gaseous nBu, name: butyl radical; G0W0@ωB97X-D3(BJ)//ωB97X-D3(BJ) (remark: not checked against measurements); vertical ionization energy from occupied level 7 (counted from the HOMO, degenerate levels as one) 15.0 eV; vertical ionization energy from occupied level 8 (counted from the HOMO, degenerate levels as one) 15.3 eV; vertical ionization energy from occupied level 9 (counted from the HOMO, degenerate levels as one) 16.1 eV; vertical ionization energy from occupied level 10 (counted from the HOMO, degenerate levels as one) 19.3 eV; vertical ionization energy from occupied level 11 (counted from the HOMO, degenerate levels as one) 20.6 eV; vertical ionization energy from occupied level 12 (counted from the HOMO, degenerate levels as one) 23.3 eV
amorphous In-Ga oxide (In:Ga = 1:5), Ga atom (neighbours O at 1.87, 1.93, 1.97 and 2.02 Å; H at 1.67 Å; nearest metal Ga at 2.82 Å; 1.67 Å from the defect) at an O vacancy with two H 3.9 and 4.1 Å away (charge 0; as two H on metals; the missing O was bonded to 3 Ga; the metals nearest to the vacant site are Ga at 2.1 Å, Ga at 2.1 Å, Ga at 2.8 Å, Ga at 2.9 Å and Ga at 2.9 Å); r²SCAN ΔSCF (remark: not checked against measurements; a learned potential made the glass; includes a lasting rearrangement of the glass); Ga 2p BE shift vs. mean Ga BE of the defect-free film -0.26 eV
wurtzite-phase GaN in which phosphorus occupies 2.08% of the anion positions, no applied stress or strain, modeled with a Ga48PN47 cell; HSE06 on r²SCAN+rVV10 geometries (remark: this method missed its lab check); theoretical Eg (counting any defect levels) 2.92 eV
cubic RuSi (space group Pm-3m, cubic), [211] tensile deformation with full transverse and shear relaxation; r²SCAN; tensile Cauchy stress σ at a strain of 1% 2.37 GPa; tensile Cauchy stress σ at a strain of 2.5% 6.04 GPa; tensile Cauchy stress σ at a strain of 5% 11.5 GPa
bare Re(0001), reaction CoCp(CO)2 → Co(C5H5)(CO)* + CO* (dissociative adsorption), 1.05 nm² cell; r²SCAN+rVV10 (remark: this method missed its lab check on barriers; no saddle was found; the barrier from the intact adsorbed state is unknown); activation energy from the start of the reaction path 0.00 eV
bare diamond(100), with symmetric dimers (2×1), etch step CHF3(g) → CF2 (near the surface, with no covalent bond to it) + F (on 1 C) + H (on 1 C) (CHF3 breaking its C-F bond), 1.01 nm² cell; r²SCAN+rVV10 (remark: r2SCAN+rVV10's magnetism here may be an artefact); ZPE correction to the reactant adsorption energy 0.03 eV; change in zero-point energy from the separated reactants to the product -0.04 eV
diamond-cubic Ge (space group Fd-3m, cubic), Si_Ge–As_Ge complex, trigonal C_3v center with net charge +1, cell parameters taken from experiment; r²SCAN; ⟨d(Si–Ge)⟩ (defect Si, 3 neighbors, 64-site cell, 1 k-point) 2.412 Å; total spin magnetic moment 0 μ_B
amorphous mixed oxide of indium, gallium and zinc in the atomic proportions 3:2:1, Ga atom (bonded to 4 O; 3.57 Å from the defect) at an O vacancy holding two H (charge +2; as one H on metal and a hydroxyl; the missing O was bonded to 2 In and 2 Ga; nearest metals Ga at 1.7 Å, In at 2.3 Å, In at 2.4 Å, Ga at 2.6 Å and In at 3.5 Å); r²SCAN (remark: not checked against measurements; a learned potential made the glass; without the cell's charged background, about 0.2 eV higher per unit of positive charge; with the core hole its sign may differ); initial-state Ga 1s core-level shift (CLS) from the mean Ga binding energy in the defect-free film 0.23 eV; initial-state ΔBE(Ga 1s) vs. the same atom without the defect 0.01 eV
surface step H2O* + O* → 2 OH* on the Ir(111) surface at a preadsorbed O coverage of 9.7 nm⁻², surface cell area 1.03 nm²; RPBE//rev-vdW-DF2 (remark: the layer rearranges into a higher form than its reference, and a lower one may exist; the search may have missed a lower arrangement of the layer); activation energy relative to the separately adsorbed reactants 0.19 eV; Ea,rev (from separately adsorbed products) 0.24 eV; transition-state energy relative to that on the clean surface, both referenced to the gas phase 1.40 eV
bare Al(111), surface Al atom (bonded to 6 Al, and to F of the adsorbate; 0.4 Å above the adsorbate-free surface's top heavy atom; one of 2 alike) beside reacted F2 (split into 2 × F (on Al)), coverage 0.91 per nm²; r²SCAN on r²SCAN+rVV10 geometries (remark: other products may be lower); ground-state partial charge on Al from Bader analysis 1.02 e; Bader atomic charge q(Al) in the core-hole final state, hole charge counted -0.16 e
H abstraction from adsorbed BH2OC(CF3)(CHC(CF3)(O)), giving BHOC(CF3)(CHC(CF3)(O))* + H*, on Rh(211); harmonic transition-state theory on optB88-vdW//rev-vdW-DF2 (remark: the same calculation in rev-vdW-DF2 missed its lab check on barriers; a lower, chelated state may have been missed); lg(k_fwd/s⁻¹) at 200 °C 11.0; lg(k_fwd/s⁻¹) at 300 °C 11.5; lg(k_fwd/s⁻¹) at 400 °C 11.8
amorphous InZnO_x (In/Zn = 1/1), Zn atom (neighbours O at 1.92, 1.94 and 2.03 Å; H at 1.77 Å; nearest metal Zn at 2.73 Å; 1.77 Å from the defect) at an O vacancy holding one H (charge +1; as H on metal; the missing O was bonded to 1 In and 3 Zn; nearest metals Zn at 2.0 Å, In at 2.2 Å, Zn at 2.3 Å, In at 3.0 Å and Zn at 3.1 Å); HSE06 ΔSCF on r²SCAN geometries (remark: not checked against measurements; a learned potential made the glass; includes a lasting rearrangement of the glass; without the cell's charged background, about 0.2 eV higher per unit of positive charge); Zn 2p BE shift vs. mean Zn BE of the defect-free film 0.23 eV
outward diffusive transport of F at the mixed Ni–Si termination of NiSi(111), with b < a < c, the weakest-bound member of an adsorbed layer of F at 10.4 atoms/nm² (8 per cell), the others staying on the surface, from the most stable site 2.15–4.3 Å beneath the surface to the most stable site in the first 2.15 Å beneath it; rev-vdW-DF2 (remark: not checked against measurements; a host atom moved far off its site; the saddle leads to a state with a displaced host atom; not the effective barrier, as the route passes a lower minimum that would trap the atom); ETS − EIS without zero-point energy 0.84 eV
CN(ads) on HfSi(210) (Si-term., b < c < a); rev-vdW-DF2 (remark: this method missed its lab check); ΔE_form with CH4, NH3 and H2 gases as the energy reference 1.80 eV
corundum (Al2O3), point defect Co_Al, charge -1, spin 3/2, about C3 symmetry, nucleus: Al with 6 O at 1.81 to 1.98 Å, 3.57 Å from the atom with the most spin, mean of 3 alike; PBEsol on HSE06 geometries (remark: the isotropic part lacks core polarization); ²⁷Al Fermi contact coupling A_iso 0.92 MHz; ²⁷Al dipolar hyperfine coupling b (A∥ = a_iso + 2b) 0.43 MHz
amorphous mixed oxide of indium, gallium and zinc in the atomic proportions 2:1:3, O atom (bonded to 1 In, 1 Ga and 1 Zn; 2.89 Å from the defect) at an O vacancy holding one H (charge -1; as H on metal; the missing O was bonded to 2 In, 1 Ga and 1 Zn; nearest metals In at 1.8 Å, In at 2.2 Å, Ga at 2.4 Å, Zn at 2.8 Å and Zn at 3.4 Å); r²SCAN (remark: such values missed their lab check; a learned potential made the glass; it may ionize in a larger cell; metals trap two of the electrons, and in HSE06 such forms are almost never as stable as charge +1; includes a lasting rearrangement of the glass); ¹⁷O quadrupole coupling C_Q (eQV_zz/h) -2.26 MHz; asymmetry parameter η of the electric field gradient tensor 0.45